Relaxed structures from a DFT study of the reaction O-H* + BH3 → O-BH2* + H2 (first ligand exchange) on hydroxylated monoclinic HfO2(-111), with 2.3 terminal OH and 2.3 bridging OH per nm²

They can include metastable forms, forms that only their symmetry keeps from distorting, and reference structures, such as a clean host or a free molecule. Many lattices were held, and may come from another functional. Learned potentials proposed many of the starting structures, and made any amorphous part.

A slab (1 B, 15 H, 36 Hf and 78 O atoms), relaxed in r2SCAN+rVV10 with the first 45 atoms held:
130
Lattice="11.8704 0 0 -4.9449 11.0328 0 0 0 25" pbc="T T F"
H 5.751 0.775 6.004
H 0.148 4.439 6
H 6.411 8.122 6.001
O 6.536 0.742 6.556
O 0.933 4.409 6.553
O 7.196 8.091 6.554
H 7.313 2.317 6.789
H 1.708 5.995 6.787
H -3.897 9.674 6.787
O 7.827 3.063 7.194
O 2.221 6.74 7.193
O -3.384 10.418 7.194
O 10.59 0.437 7.717
O 4.985 4.115 7.717
O -0.62 7.793 7.717
O 4.18 0.523 7.891
O -1.425 4.201 7.891
O 4.84 7.878 7.891
O 1.743 1.992 8.309
Hf 9.5 2.307 8.263
O 8.008 5.67 8.308
Hf 3.895 5.984 8.263
O 2.403 9.348 8.307
Hf -1.71 9.662 8.263
Hf 6.26 0.164 8.485
O 8.253 0.694 8.528
Hf 3.756 2.563 8.468
Hf 0.655 3.841 8.484
O 2.648 4.372 8.528
Hf -1.849 6.241 8.467
Hf 6.92 7.519 8.484
O -2.957 8.05 8.527
Hf 4.416 9.918 8.467
Hf 0.508 0.409 8.787
Hf 6.774 4.087 8.787
Hf 1.168 7.764 8.787
O 5.817 2.116 9.188
O 0.213 5.793 9.187
O 6.478 9.47 9.187
O -0.556 2.245 9.378
O 5.71 5.923 9.378
O 0.104 9.6 9.378
O 8.502 3.201 9.728
O 2.897 6.879 9.728
O -2.708 10.556 9.728
O 3.696 2.763 10.436
O -1.901 6.436 10.432
O 4.356 10.117 10.437
O 6.609 0.147 10.785
O 1.007 3.826 10.784
O 7.268 7.518 10.79
O 0.209 0.296 10.938
O 6.468 3.974 10.94
O 0.867 7.652 10.937
Hf 5.492 1.982 11.294
Hf -0.107 5.653 11.294
Hf 6.139 9.339 11.299
Hf -0.271 2.277 11.542
Hf 0.389 9.63 11.545
O 4.226 0.412 11.618
O -1.377 4.09 11.622
Hf 5.993 5.96 11.562
O 4.881 7.771 11.617
O 9.621 1.684 11.665
Hf 8.509 3.495 11.749
O 4.017 5.36 11.677
O -1.595 9.039 11.665
Hf -2.693 10.86 11.744
Hf 2.909 7.171 11.76
Hf 8.36 0.12 11.987
Hf 2.755 3.794 11.987
Hf -2.846 7.462 11.967
O 8.039 5.476 12.329
O 1.767 1.798 12.353
O 2.416 9.15 12.36
O 7.234 1.948 12.502
O 1.635 5.627 12.506
O -3.973 9.31 12.525
O 4.544 3.006 12.844
O -1.049 6.69 12.835
O 5.209 10.383 12.845
O -0.285 2.514 13.574
O 5.98 6.203 13.585
O 0.341 9.857 13.584
O 8.793 3.522 13.908
O 3.199 7.203 13.942
O -2.421 10.879 13.905
O 2.42 3.653 14.086
O -3.171 7.328 14.055
O 3.069 11.012 14.076
Hf 1.458 1.682 14.51
Hf 7.72 5.355 14.489
Hf 2.114 9.032 14.507
O 5.573 1.378 14.733
O -0.015 5.069 14.711
O 6.235 8.754 14.687
Hf -3.65 9.277 14.706
Hf 7.575 1.924 14.791
Hf 4.483 3.208 14.811
Hf 1.985 5.607 14.799
Hf -1.121 6.879 14.801
Hf 5.128 10.573 14.826
O 0.252 0.074 15.034
Hf -1.27 3.474 15.021
O 6.496 3.75 14.984
O 0.882 7.447 15.012
Hf -0.621 10.818 15.043
Hf 5.013 7.154 15.118
O 9.647 1.579 15.388
O 4.045 5.237 15.42
O -1.652 8.935 15.459
O 3.248 1.653 15.573
O -2.333 5.334 15.552
O 3.894 9.042 15.555
O 6.765 6.346 16.021
O 0.402 2.716 16.091
O 1.052 10.064 16.095
H 0.917 3.475 16.487
H 1.571 10.818 16.493
O 7.29 1.312 16.716
O 1.668 5.006 16.721
O 7.806 8.46 16.705
B 6.811 7.341 17.062
H 5.629 7.854 17.067
H 5.719 10.83 17.245
H 8.076 1.277 17.269
H 2.451 4.964 17.279
H -3.295 8.411 17.281
H 5.29 10.213 17.301
H 7.045 6.943 18.176

A slab (1 B, 15 H, 36 Hf and 78 O atoms), relaxed in r2SCAN+rVV10 with the first 45 atoms held:
130
Lattice="11.8704 0 0 -4.9449 11.0328 0 0 0 25" pbc="T T F"
H 5.751 0.775 6.004
H 0.148 4.439 6
H 6.411 8.122 6.001
O 6.536 0.742 6.556
O 0.933 4.409 6.553
O 7.196 8.091 6.554
H 7.313 2.317 6.789
H 1.708 5.995 6.787
H -3.897 9.674 6.787
O 7.827 3.063 7.194
O 2.221 6.74 7.193
O -3.384 10.418 7.194
O 10.59 0.437 7.717
O 4.985 4.115 7.717
O -0.62 7.793 7.717
O 4.18 0.523 7.891
O -1.425 4.201 7.891
O 4.84 7.878 7.891
O 1.743 1.992 8.309
Hf 9.5 2.307 8.263
O 8.008 5.67 8.308
Hf 3.895 5.984 8.263
O 2.403 9.348 8.307
Hf -1.71 9.662 8.263
Hf 6.26 0.164 8.485
O 8.253 0.694 8.528
Hf 3.756 2.563 8.468
Hf 0.655 3.841 8.484
O 2.648 4.372 8.528
Hf -1.849 6.241 8.467
Hf 6.92 7.519 8.484
O -2.957 8.05 8.527
Hf 4.416 9.918 8.467
Hf 0.508 0.409 8.787
Hf 6.774 4.087 8.787
Hf 1.168 7.764 8.787
O 5.817 2.116 9.188
O 0.213 5.793 9.187
O 6.478 9.47 9.187
O -0.556 2.245 9.378
O 5.71 5.923 9.378
O 0.104 9.6 9.378
O 8.502 3.201 9.728
O 2.897 6.879 9.728
O -2.708 10.556 9.728
O 3.698 2.768 10.433
O -1.902 6.443 10.434
O 4.362 10.123 10.437
O 6.609 0.147 10.786
O 1.007 3.829 10.781
O 7.273 7.52 10.79
O 0.205 0.291 10.94
O 6.469 3.978 10.942
O 0.864 7.653 10.937
Hf 5.493 1.983 11.292
Hf -0.109 5.653 11.291
Hf 6.143 9.335 11.29
Hf -0.271 2.279 11.542
Hf 0.386 9.63 11.544
O 4.222 0.412 11.607
O -1.379 4.089 11.611
Hf 5.999 5.962 11.567
O 4.881 7.771 11.602
O 9.626 1.678 11.683
O 4.023 5.364 11.693
O -1.601 9.038 11.677
Hf -2.695 10.859 11.742
Hf 8.509 3.501 11.757
Hf 2.91 7.176 11.758
Hf 8.357 0.117 11.986
Hf 2.755 3.797 11.982
Hf -2.851 7.454 11.981
O 1.763 1.797 12.342
O 8.042 5.479 12.341
O 2.418 9.154 12.353
O 7.236 1.951 12.497
O 1.635 5.631 12.5
O -3.985 9.308 12.543
O 4.538 3 12.836
O -1.055 6.682 12.837
O 5.207 10.334 12.859
O -0.286 2.534 13.571
O 6.017 6.268 13.584
O 0.352 9.867 13.579
O 8.794 3.528 13.921
O 3.195 7.219 13.936
O -2.406 10.888 13.899
O 2.406 3.646 14.07
O -3.168 7.347 14.085
O 3.074 11.02 14.069
Hf 1.463 1.7 14.503
Hf 7.703 5.368 14.533
Hf 2.119 9.04 14.506
O 5.585 1.377 14.718
O -0.013 5.07 14.717
Hf -3.619 9.31 14.703
Hf 7.581 1.927 14.791
Hf 4.482 3.208 14.801
Hf 1.99 5.607 14.787
Hf -1.111 6.875 14.801
Hf 5.14 10.584 14.821
O 6.285 8.777 14.905
O 0.249 0.103 14.981
Hf -1.268 3.477 15.03
O 6.494 3.745 14.974
O 0.888 7.45 15.005
Hf -0.603 10.833 15.039
Hf 4.993 7.16 15.117
O 4.046 5.218 15.329
O 9.655 1.571 15.403
O -1.615 8.937 15.444
O 3.903 9.06 15.549
O 3.255 1.654 15.569
O -2.331 5.339 15.567
O 0.415 2.725 16.088
O 6.717 6.308 16.05
O 1.059 10.071 16.095
H 0.933 3.477 16.489
H 1.58 10.824 16.494
O 7.283 1.318 16.712
O 1.706 5.02 16.712
O -3.755 8.97 16.901
H 4.975 7.1 17.155
H -2.872 8.732 17.215
H 8.059 1.289 17.28
H 2.489 4.999 17.272
H 7.463 8.334 17.305
B 6.121 6.519 17.367
H 5.867 5.526 18.003
H 6.711 7.355 18.061

A slab (1 B, 15 H, 36 Hf and 78 O atoms), relaxed in r2SCAN+rVV10 with the first 45 atoms held:
130
Lattice="11.8704 0 0 -4.9449 11.0328 0 0 0 25" pbc="T T F"
H 5.751 0.775 6.004
H 0.148 4.439 6
H 6.411 8.122 6.001
O 6.536 0.742 6.556
O 0.933 4.409 6.553
O 7.196 8.091 6.554
H 7.313 2.317 6.789
H 1.708 5.995 6.787
H -3.897 9.674 6.787
O 7.827 3.063 7.194
O 2.221 6.74 7.193
O -3.384 10.418 7.194
O 10.59 0.437 7.717
O 4.985 4.115 7.717
O -0.62 7.793 7.717
O 4.18 0.523 7.891
O -1.425 4.201 7.891
O 4.84 7.878 7.891
O 1.743 1.992 8.309
Hf 9.5 2.307 8.263
O 8.008 5.67 8.308
Hf 3.895 5.984 8.263
O 2.403 9.348 8.307
Hf -1.71 9.662 8.263
Hf 6.26 0.164 8.485
O 8.253 0.694 8.528
Hf 3.756 2.563 8.468
Hf 0.655 3.841 8.484
O 2.648 4.372 8.528
Hf -1.849 6.241 8.467
Hf 6.92 7.519 8.484
O -2.957 8.05 8.527
Hf 4.416 9.918 8.467
Hf 0.508 0.409 8.787
Hf 6.774 4.087 8.787
Hf 1.168 7.764 8.787
O 5.817 2.116 9.188
O 0.213 5.793 9.187
O 6.478 9.47 9.187
O -0.556 2.245 9.378
O 5.71 5.923 9.378
O 0.104 9.6 9.378
O 8.502 3.201 9.728
O 2.897 6.879 9.728
O -2.708 10.556 9.728
O 3.71 2.79 10.429
O -1.908 6.455 10.434
O 4.371 10.129 10.442
O 6.619 0.145 10.795
O 1.009 3.842 10.771
O 7.282 7.525 10.805
O 0.201 0.289 10.947
O 6.472 3.98 10.941
O 0.863 7.662 10.944
Hf 5.493 1.981 11.292
Hf -0.111 5.656 11.279
Hf 6.155 9.337 11.296
Hf -0.268 2.287 11.531
O 4.218 0.417 11.552
O -1.387 4.083 11.58
Hf 5.997 5.969 11.558
O 4.881 7.77 11.577
Hf 0.375 9.646 11.588
O 9.631 1.659 11.703
Hf 8.513 3.476 11.747
O 4.035 5.375 11.71
O -1.602 9.039 11.689
Hf -2.692 10.87 11.736
Hf 2.902 7.188 11.755
Hf 8.351 0.101 11.998
Hf 2.762 3.81 11.97
Hf -2.849 7.47 12.006
O 1.766 1.829 12.307
O 8.036 5.457 12.341
O 2.41 9.157 12.369
O 7.23 1.942 12.508
O 1.634 5.642 12.495
O -3.973 9.318 12.574
O 4.543 2.985 12.84
O -1.077 6.643 12.829
O 5.189 10.259 12.888
O -0.267 2.58 13.552
O 6.041 6.336 13.594
O 0.362 9.952 13.614
O -2.349 10.954 13.831
O 8.815 3.508 13.905
O 3.222 7.225 13.92
O 2.446 3.693 14.058
O -3.221 7.31 14.108
O 3.082 11.031 14.093
Hf 1.49 1.725 14.453
Hf 7.776 5.341 14.459
Hf 2.075 9.071 14.512
O 0.021 5.036 14.745
Hf -3.525 9.382 14.74
O 0.235 0.145 14.82
O 5.56 1.396 14.833
Hf 7.558 1.919 14.801
Hf 4.498 3.226 14.811
Hf 2.001 5.619 14.794
Hf -1.103 6.832 14.785
Hf 5.168 10.588 14.835
O 6.513 3.784 14.922
Hf -1.251 3.451 15.04
O 0.913 7.434 14.988
Hf 4.983 7.194 15.072
O -1.505 8.796 15.15
O 6.393 8.801 15.164
Hf -0.726 10.831 15.185
O 9.666 1.557 15.42
O 4.081 5.296 15.41
O 3.917 9.04 15.529
O 3.235 1.751 15.558
O -2.335 5.287 15.567
O 0.43 2.682 16.092
O 6.725 6.244 16.133
O 1.041 10.061 16.135
O -2.599 10.411 16.434
H 0.953 3.435 16.483
H 1.553 10.803 16.541
O 1.725 4.984 16.715
O 7.313 1.417 16.762
H 1.914 0.134 16.852
H 8.128 1.373 17.271
H 5.4 2.893 17.261
H 2.515 4.963 17.263
B 6.216 6.541 17.305
H 5.132 7.174 17.281
H 4.88 3.431 17.362
H 6.663 6.287 18.382

A slab (1 B, 15 H, 36 Hf and 78 O atoms), relaxed in r2SCAN+rVV10 with the first 45 atoms held:
130
Lattice="11.8704 0 0 -4.9449 11.0328 0 0 0 25" pbc="T T F"
H 5.751 0.775 6.004
H 0.148 4.439 6
H 6.411 8.122 6.001
O 6.536 0.742 6.556
O 0.933 4.409 6.553
O 7.196 8.091 6.554
H 7.313 2.317 6.789
H 1.708 5.995 6.787
H -3.897 9.674 6.787
O 7.827 3.063 7.194
O 2.221 6.74 7.193
O -3.384 10.418 7.194
O 10.59 0.437 7.717
O 4.985 4.115 7.717
O -0.62 7.793 7.717
O 4.18 0.523 7.891
O -1.425 4.201 7.891
O 4.84 7.878 7.891
O 1.743 1.992 8.309
Hf 9.5 2.307 8.263
O 8.008 5.67 8.308
Hf 3.895 5.984 8.263
O 2.403 9.348 8.307
Hf -1.71 9.662 8.263
Hf 6.26 0.164 8.485
O 8.253 0.694 8.528
Hf 3.756 2.563 8.468
Hf 0.655 3.841 8.484
O 2.648 4.372 8.528
Hf -1.849 6.241 8.467
Hf 6.92 7.519 8.484
O -2.957 8.05 8.527
Hf 4.416 9.918 8.467
Hf 0.508 0.409 8.787
Hf 6.774 4.087 8.787
Hf 1.168 7.764 8.787
O 5.817 2.116 9.188
O 0.213 5.793 9.187
O 6.478 9.47 9.187
O -0.556 2.245 9.378
O 5.71 5.923 9.378
O 0.104 9.6 9.378
O 8.502 3.201 9.728
O 2.897 6.879 9.728
O -2.708 10.556 9.728
O 3.707 2.784 10.427
O -1.909 6.454 10.434
O 4.367 10.118 10.442
O 6.618 0.143 10.792
O 1.005 3.84 10.769
O 7.279 7.522 10.81
O 0.201 0.287 10.946
O 6.474 3.982 10.941
O 0.862 7.66 10.944
Hf 5.496 1.977 11.287
Hf -0.113 5.656 11.28
Hf 6.155 9.336 11.298
Hf -0.269 2.284 11.531
O 4.219 0.417 11.556
O -1.386 4.081 11.591
Hf 5.993 5.968 11.572
O 4.885 7.769 11.607
Hf 0.377 9.644 11.588
O 9.628 1.659 11.691
Hf 8.512 3.468 11.741
O 4.031 5.374 11.701
O -1.6 9.038 11.684
Hf -2.691 10.87 11.736
Hf 2.901 7.185 11.758
Hf 8.349 0.102 11.998
Hf 2.756 3.811 11.962
Hf -2.846 7.474 12.004
O 1.763 1.826 12.306
O 8.048 5.455 12.332
O 2.411 9.153 12.371
O 7.226 1.944 12.505
O 1.633 5.641 12.491
O -3.967 9.316 12.573
O 4.552 3 12.826
O -1.08 6.644 12.83
O 5.194 10.281 12.878
O -0.277 2.556 13.555
O 6.042 6.281 13.619
O 0.358 9.945 13.611
O -2.357 10.955 13.834
O 8.79 3.505 13.907
O 3.215 7.214 13.936
O 2.436 3.68 14.046
O 8.022 0 14.084
O -3.23 7.294 14.115
Hf 7.799 5.34 14.426
Hf 1.483 1.715 14.458
Hf 2.066 9.068 14.515
O 0.02 5.024 14.735
Hf -3.528 9.376 14.748
O 0.233 0.128 14.849
O 5.555 1.392 14.808
Hf 7.551 1.906 14.822
Hf 4.486 3.215 14.785
Hf 2.002 5.604 14.803
Hf -1.097 6.826 14.787
Hf 5.162 10.584 14.828
Hf -1.254 3.443 15.04
O 6.512 3.786 15.034
O 0.911 7.423 14.992
Hf 4.967 7.207 15.096
O -1.508 8.791 15.129
O 6.385 8.758 15.079
Hf -0.727 10.826 15.189
O 9.662 1.555 15.411
O 4.082 5.258 15.399
O 3.909 9.059 15.511
O 3.238 1.759 15.561
O -2.334 5.283 15.56
O 0.424 2.68 16.089
O 1.032 10.055 16.13
O 6.61 6.077 16.229
H 6.218 5.187 16.324
O -2.583 10.406 16.428
H 0.946 3.431 16.487
H 1.551 10.793 16.544
O 1.72 4.973 16.714
O 7.313 1.331 16.753
H 1.927 0.11 16.874
H 5.04 7.377 17.15
H 8.107 1.289 17.294
H 2.495 4.956 17.285
B 6.167 6.88 17.49
H 6.937 7.773 17.705
H 5.926 6.111 18.38

A slab (1 B, 15 H, 36 Hf and 78 O atoms), relaxed in r2SCAN+rVV10 with the first 45 atoms held:
130
Lattice="11.8704 0 0 -4.9449 11.0328 0 0 0 25" pbc="T T F"
H 5.751 0.775 6.004
H 0.148 4.439 6
H 6.411 8.122 6.001
O 6.536 0.742 6.556
O 0.933 4.409 6.553
O 7.196 8.091 6.554
H 7.313 2.317 6.789
H 1.708 5.995 6.787
H -3.897 9.674 6.787
O 7.827 3.063 7.194
O 2.221 6.74 7.193
O -3.384 10.418 7.194
O 10.59 0.437 7.717
O 4.985 4.115 7.717
O -0.62 7.793 7.717
O 4.18 0.523 7.891
O -1.425 4.201 7.891
O 4.84 7.878 7.891
O 1.743 1.992 8.309
Hf 9.5 2.307 8.263
O 8.008 5.67 8.308
Hf 3.895 5.984 8.263
O 2.403 9.348 8.307
Hf -1.71 9.662 8.263
Hf 6.26 0.164 8.485
O 8.253 0.694 8.528
Hf 3.756 2.563 8.468
Hf 0.655 3.841 8.484
O 2.648 4.372 8.528
Hf -1.849 6.241 8.467
Hf 6.92 7.519 8.484
O -2.957 8.05 8.527
Hf 4.416 9.918 8.467
Hf 0.508 0.409 8.787
Hf 6.774 4.087 8.787
Hf 1.168 7.764 8.787
O 5.817 2.115 9.188
O 0.213 5.793 9.187
O 6.478 9.47 9.187
O -0.555 2.245 9.378
O 5.71 5.923 9.378
O 0.105 9.6 9.378
O 8.502 3.201 9.729
O 2.897 6.879 9.728
O -2.708 10.556 9.728
O 3.695 2.761 10.438
O -1.904 6.445 10.435
O 4.361 10.12 10.433
O 6.607 0.15 10.786
O 1.007 3.83 10.783
O 7.273 7.508 10.785
O 0.203 0.296 10.934
O 6.473 3.977 10.938
O 0.865 7.65 10.941
Hf 5.485 1.983 11.305
Hf -0.111 5.656 11.294
Hf 6.152 9.336 11.294
Hf -0.276 2.281 11.524
Hf 5.998 5.957 11.541
O 4.226 0.411 11.626
O -1.383 4.092 11.614
O 4.886 7.769 11.616
Hf 0.393 9.633 11.557
O 9.618 1.684 11.664
O 4.02 5.361 11.669
Hf 2.906 7.17 11.749
O -1.585 9.038 11.677
Hf 8.508 3.494 11.751
Hf -2.692 10.848 11.754
Hf 8.356 0.117 11.978
Hf 2.765 3.793 11.993
Hf -2.849 7.472 11.983
O 1.747 1.797 12.341
O 8.036 5.477 12.35
O 2.431 9.151 12.341
O 7.235 1.947 12.503
O 1.635 5.62 12.508
O -3.967 9.311 12.504
O -1.056 6.686 12.842
O 5.205 10.368 12.837
O 4.553 3.019 12.854
O -0.311 2.524 13.564
O 5.987 6.209 13.57
O 0.376 9.858 13.597
O 8.784 3.527 13.918
O 3.193 7.198 13.912
O -2.402 10.91 13.939
O 2.425 3.638 14.09
O -3.18 7.335 14.081
O 3.076 11.005 14.072
Hf 1.39 1.686 14.462
Hf 7.732 5.368 14.501
Hf 2.131 9.022 14.496
O 5.547 1.389 14.723
O -0.022 5.058 14.724
O 6.255 8.751 14.712
Hf 7.563 1.915 14.791
Hf 1.975 5.597 14.794
Hf -1.113 6.883 14.808
Hf -3.62 9.289 14.791
Hf 5.136 10.565 14.801
Hf 4.508 3.257 14.851
O 0.22 0.093 14.981
Hf -1.288 3.473 15.038
O 6.504 3.776 14.988
Hf 5.007 7.16 15.026
O 0.901 7.428 15.005
Hf -0.584 10.794 15.099
O 9.646 1.569 15.384
O 4.054 5.261 15.388
O -1.556 8.911 15.405
O 3.167 1.66 15.611
O -2.347 5.337 15.572
O 3.931 9.01 15.562
O 0.394 2.708 16.073
O 6.68 6.4 16.085
O 1.137 10.024 16.076
H 0.922 3.459 16.475
H 7.193 7.152 16.491
H 1.624 10.775 16.512
O 7.308 1.304 16.706
O 1.699 4.952 16.705
O 7.942 8.712 16.715
B 3.763 1.724 16.984
H 4.623 2.646 16.972
H 4.402 0.65 17.143
H 8.095 1.282 17.258
H 2.472 4.883 17.273
H -3.157 8.69 17.289
H 2.964 1.888 17.864

A slab (1 B, 15 H, 36 Hf and 78 O atoms), relaxed in r2SCAN+rVV10 with the first 45 atoms held:
130
Lattice="11.8704 0 0 -4.9449 11.0328 0 0 0 25" pbc="T T F"
H 5.751 0.775 6.004
H 0.148 4.439 6
H 6.411 8.122 6.001
O 6.536 0.742 6.556
O 0.933 4.409 6.553
O 7.196 8.091 6.554
H 7.313 2.317 6.789
H 1.708 5.995 6.787
H -3.897 9.674 6.787
O 7.827 3.063 7.194
O 2.221 6.74 7.193
O -3.384 10.418 7.194
O 10.59 0.437 7.717
O 4.985 4.115 7.717
O -0.62 7.793 7.717
O 4.18 0.523 7.891
O -1.425 4.201 7.891
O 4.84 7.878 7.891
O 1.743 1.992 8.309
Hf 9.5 2.307 8.263
O 8.008 5.67 8.308
Hf 3.895 5.984 8.263
O 2.403 9.348 8.307
Hf -1.71 9.662 8.263
Hf 6.26 0.164 8.485
O 8.253 0.694 8.528
Hf 3.756 2.563 8.468
Hf 0.655 3.841 8.484
O 2.648 4.372 8.528
Hf -1.849 6.241 8.467
Hf 6.92 7.519 8.484
O -2.957 8.05 8.527
Hf 4.416 9.918 8.467
Hf 0.508 0.409 8.787
Hf 6.774 4.087 8.787
Hf 1.168 7.764 8.787
O 5.817 2.115 9.188
O 0.213 5.793 9.187
O 6.478 9.47 9.187
O -0.555 2.245 9.378
O 5.71 5.923 9.378
O 0.105 9.6 9.378
O 8.502 3.201 9.729
O 2.897 6.879 9.728
O -2.708 10.556 9.728
O 3.699 2.768 10.433
O -1.902 6.443 10.434
O 4.362 10.124 10.437
O 6.61 0.147 10.786
O 1.007 3.829 10.781
O 7.274 7.521 10.79
O 0.206 0.291 10.94
O 6.469 3.978 10.942
O 0.864 7.653 10.936
Hf 5.494 1.983 11.292
Hf -0.109 5.653 11.291
Hf 6.144 9.335 11.291
Hf -0.271 2.279 11.542
Hf 0.386 9.63 11.543
O 4.223 0.412 11.606
O -1.379 4.089 11.612
Hf 5.999 5.963 11.567
O 4.881 7.771 11.602
O 9.626 1.678 11.682
O 4.024 5.364 11.692
O -1.601 9.038 11.676
Hf -2.694 10.859 11.742
Hf 8.509 3.5 11.756
Hf 2.91 7.176 11.757
Hf 8.357 0.118 11.985
Hf 2.755 3.797 11.982
Hf -2.85 7.454 11.981
O 1.763 1.797 12.342
O 8.042 5.479 12.341
O 2.419 9.154 12.353
O 7.236 1.951 12.496
O 1.636 5.631 12.5
O -3.985 9.308 12.542
O 4.538 2.999 12.835
O -1.055 6.683 12.837
O 5.208 10.335 12.859
O -0.286 2.533 13.571
O 6.018 6.268 13.583
O 0.353 9.866 13.578
O 8.794 3.528 13.921
O 3.195 7.219 13.936
O -2.405 10.888 13.899
O 2.405 3.646 14.071
O -3.167 7.347 14.085
O 3.075 11.021 14.07
Hf 1.464 1.699 14.502
Hf 7.704 5.368 14.532
Hf 2.12 9.04 14.506
O 5.585 1.377 14.717
O -0.012 5.069 14.717
Hf -3.619 9.309 14.703
Hf 7.581 1.927 14.792
Hf 4.482 3.208 14.8
Hf 1.99 5.608 14.788
Hf -1.111 6.875 14.801
Hf 5.141 10.584 14.821
O 6.285 8.777 14.902
O 0.249 0.103 14.983
Hf -1.268 3.477 15.03
O 6.494 3.746 14.972
O 0.889 7.45 15.005
Hf -0.602 10.833 15.038
Hf 4.993 7.16 15.116
O 4.047 5.217 15.328
O 9.656 1.571 15.404
O -1.614 8.937 15.445
O 3.904 9.059 15.55
O 3.256 1.654 15.569
O -2.33 5.338 15.567
O 6.718 6.309 16.049
O 0.415 2.724 16.088
O 1.059 10.071 16.095
H 0.933 3.475 16.49
H 1.58 10.822 16.496
O 7.284 1.322 16.713
O 1.706 5.022 16.713
O -3.756 8.967 16.9
H 4.976 7.099 17.153
H -2.872 8.732 17.215
H 8.057 1.294 17.285
H 2.486 5.003 17.277
H 7.464 8.328 17.303
B 6.121 6.517 17.366
H 5.863 5.521 17.999
H 6.712 7.351 18.062

A slab (1 B, 15 H, 36 Hf and 78 O atoms), relaxed in r2SCAN+rVV10 with the first 45 atoms held:
130
Lattice="11.8704 0 0 -4.9449 11.0328 0 0 0 25" pbc="T T F"
H 5.751 0.775 6.004
H 0.148 4.439 6
H 6.411 8.122 6.001
O 6.536 0.742 6.556
O 0.933 4.409 6.553
O 7.196 8.091 6.554
H 7.313 2.317 6.789
H 1.708 5.995 6.787
H -3.897 9.674 6.787
O 7.827 3.063 7.194
O 2.221 6.74 7.193
O -3.384 10.418 7.194
O 10.59 0.437 7.717
O 4.985 4.115 7.717
O -0.62 7.793 7.717
O 4.18 0.523 7.891
O -1.425 4.201 7.891
O 4.84 7.878 7.891
O 1.743 1.992 8.309
Hf 9.5 2.307 8.263
O 8.008 5.67 8.308
Hf 3.895 5.984 8.263
O 2.403 9.348 8.307
Hf -1.71 9.662 8.263
Hf 6.26 0.164 8.485
O 8.253 0.694 8.528
Hf 3.756 2.563 8.468
Hf 0.655 3.841 8.484
O 2.648 4.372 8.528
Hf -1.849 6.241 8.467
Hf 6.92 7.519 8.484
O -2.957 8.05 8.527
Hf 4.416 9.918 8.467
Hf 0.508 0.409 8.787
Hf 6.774 4.087 8.787
Hf 1.168 7.764 8.787
O 5.817 2.115 9.188
O 0.213 5.793 9.187
O 6.478 9.47 9.187
O -0.555 2.245 9.378
O 5.71 5.923 9.378
O 0.105 9.6 9.378
O 8.502 3.201 9.729
O 2.897 6.879 9.728
O -2.708 10.556 9.728
O 3.695 2.765 10.439
O -1.903 6.445 10.433
O 4.362 10.128 10.434
O 6.609 0.15 10.787
O 1.009 3.828 10.783
O 7.273 7.511 10.783
O 0.204 0.297 10.935
O 6.472 3.977 10.939
O 0.866 7.65 10.94
Hf 5.486 1.983 11.304
Hf -0.109 5.654 11.291
Hf 6.15 9.338 11.295
Hf -0.275 2.281 11.526
Hf 5.998 5.959 11.541
O 4.229 0.409 11.625
O -1.382 4.091 11.611
O 4.883 7.769 11.607
Hf 0.395 9.633 11.555
O 9.621 1.685 11.671
O 4.021 5.36 11.675
Hf 2.907 7.167 11.748
O -1.583 9.038 11.677
Hf 8.507 3.495 11.751
Hf -2.691 10.846 11.751
Hf 8.356 0.12 11.986
Hf 2.762 3.793 11.997
Hf -2.85 7.473 11.979
O 1.752 1.794 12.341
O 8.039 5.478 12.344
O 2.434 9.151 12.336
O 7.235 1.951 12.503
O 1.633 5.619 12.508
O -3.966 9.313 12.504
O -1.056 6.682 12.835
O 5.199 10.361 12.842
O 4.542 3.01 12.852
O -0.294 2.535 13.567
O 6.004 6.236 13.563
O 0.381 9.851 13.599
O 8.793 3.541 13.919
O 3.193 7.204 13.911
O -2.391 10.911 13.938
O 2.413 3.631 14.107
O -3.174 7.338 14.077
O 3.066 10.999 14.087
Hf 1.401 1.679 14.457
Hf 7.734 5.373 14.499
Hf 2.144 9.014 14.486
O 5.55 1.382 14.729
O -0.023 5.057 14.738
O 6.263 8.749 14.72
Hf 7.582 1.922 14.803
Hf 4.509 3.255 14.841
Hf 1.988 5.602 14.807
Hf -1.113 6.884 14.796
Hf -3.617 9.287 14.794
Hf 5.139 10.562 14.808
O 0.229 0.092 14.979
Hf -1.289 3.472 15.036
O 6.502 3.779 14.958
Hf 5.011 7.157 15.031
O 0.899 7.428 14.999
Hf -0.578 10.792 15.091
O 9.664 1.554 15.329
O 4.076 5.244 15.319
O -1.549 8.911 15.409
O 3.172 1.652 15.628
O -2.344 5.344 15.575
O 3.934 9.001 15.561
O 0.408 2.705 16.086
O 6.681 6.394 16.087
O 1.152 10.011 16.085
H 0.964 3.405 16.497
H 7.194 7.143 16.497
H 1.671 10.699 16.548
O 7.951 8.705 16.717
O 7.392 1.538 16.757
O 1.822 5.146 16.761
B 3.77 1.705 16.995
H 4.623 2.638 16.996
H 4.416 0.63 17.146
H 6.582 1.788 17.214
H 1.128 5.458 17.346
H -3.148 8.685 17.29
H 2.981 1.854 17.886
